DFT results

formula & system & method & remark & E$_b$,p (classical, CC diagram, q = +1 before capture) [eV] & Marcus barrier for hole capture in charge state +1 [eV] \\
\hline
monoclinic Ga$_2$O$_3$ & $\mathrm{Sr_{Ga}}$, Ga site with O coordination number 6 and average bond distance 2.00 Å, supercell moment 1 μB for charge +2, 2 μB for charge +1 & DD-r2SCAN & the same atoms are lower as another defect; the spin is unsure; may be a broken-symmetry spin state; the host also self-traps holes; such barriers missed their lab check, and real ones can be far lower & 0.02 & 0.02 \\